DFT results

According to the study of adsorption in HSE06+D4 (starting from r2SCAN's structures), an In2Ti5Sb(114) slab [I4/mmm] has a H* adsorption energy ΔE_ads (hybrid DFT, HSE06+D4) of -1.65 eV, an adsorption energy E_ads of CO calculated using HSE06 with the D4 dispersion correction of -3.41 eV and a ΔΔE_ads(H − CO) with the D4-corrected HSE06 hybrid functional of 1.76 eV.

According to r2SCAN meta-GGA, Ti10CoSnSb4 [I422] has a volume per atom of 17.9 A^3/atom.

At the r2SCAN meta-GGA level, a neutral vacant Co site (VCo) in Co5Fe2 [C2/m] (μ_Co at the Co-rich limit) shows an energy of formation of 1.74 eV.

According to HSE06 hybrid DFT, FeCu3Si8P12 [P1] has a computed band gap E_g of 0.96 eV.

At the r2SCAN meta-GGA level, Ir3TiO8 [Immm] shows a shear modulus G of 99 GPa and a tensile modulus of 267 GPa.

At the HSE06, as a correction to r2SCAN level, the (100) surface of HfSnO4 [Cmmm] shows an EA (HSE06) of 4.54 eV and a HSE06 ionisation potential (IP) of 8.66 eV.

At the r2SCAN, against HSE06's band edges level, a Ge substitutional on S (GeS) in ordered Mg0.25Zn0.75S [P-43m] shows a donor level below the CBM of 2.33 eV, an energy of the defect's acceptor level (E_VBM = 0) of 2.07 eV and a distance of the deepest charge transition level from the closer band edge of 1.50 eV.

At the r2SCAN meta-GGA level, an IrCd3O6(12-32) slab [R-3] (remark: may be polar) shows a surface energy per unit area of 0.98 J/m^2.

At the HSE06, as a correction to r2SCAN+rVV10 level, a scheelite-type CaSeO4(001) slab shows a HSE06 ionisation potential (IP) of 9.02 eV and an EA (HSE06) of 3.67 eV.

At the r2SCAN+rVV10 level, Tl3Te2S4 [C2/c] shows a net magnetization of 0.00 μB/atom.

According to DFT-LDA, InNi6Te2 [I4mm] has a calculated density of 9.30 g/cm³, an E_compound − E_competing phases of 2 meV per atom and a N(E_F) of 0.59 per eV per atom.

According to r2SCAN+rVV10, MnHfAs [Pnma] has a bulk modulus of 140 GPa.

According to r2SCAN+rVV10, Y3GeN2 [P6_3/mmc] has a volume per atom of 17.5 A^3/atom.

According to r2SCAN meta-GGA, a Mo4Zr9B(10-10) slab [P6_3/mmc] (remark: on the first side of (10−10), next to Zr) has a ΔE‡_diss(NH3*, r²SCAN) of 0.49 eV and a r2SCAN transition-state energy for NH3 dissociation of -0.618 eV.

According to HSE06 hybrid DFT, InTm2Te [P4/mmm] (remark: 4f levels left out) has a computed band gap E_g of 0.00 eV.

At the r2SCAN meta-GGA level, RbCu4S3 [P4/mmm] shows a volume per atom of 17.9 A^3/atom.

At the r2SCAN+rVV10 level, In3Hg3Zr2 [P4mm] shows a calculated density of 11.01 g/cm³, an E_compound − E_competing phases of 13 meV per atom, a crystal binding energy relative to isolated atoms of 3.07 eV/atom and a N(E_F) of 0.28 per eV per atom.

At the HSE06 hybrid DFT level, ScSr2SbO6 [P2_1/c] shows a computed band gap E_g of 5.78 eV.

At the r2SCAN meta-GGA level, InLa2N [P6_3/mmc] shows a calculated density of 6.56 g/cm³, an E_compound − E_competing phases of 165 meV per atom, a crystal binding energy relative to isolated atoms of 4.71 eV/atom and a N(E_F) of 0.59 per eV per atom.

At the r2SCAN+rVV10 level, NbIn15Ag16Te24Se8 [P1] shows a formation energy of -0.34 eV/atom.

At the r2SCAN meta-GGA level, Ir2Ba2O7 [Imm2] (remark: the magnetic order is undecided) shows a net magnetization of 0.00 μB/atom.

At the HSE06, as a correction to r2SCAN+rVV10 level, a zircon-type NbBO4(101) slab (remark: about 0.7 eV more on a face of like energy) shows a HSE06 ionisation potential (IP) of 8.12 eV and an EA (HSE06) of 3.84 eV.

According to r2SCAN meta-GGA, HgTh2 [I4/mcm] has a formation energy of -0.20 eV/atom.

According to HSE06 hybrid DFT, ordered CaMnGe0.125Si0.875O4 [Cm] has a calculated density of 3.54 g/cm³ and an E_compound − E_competing phases of 1 meV per atom.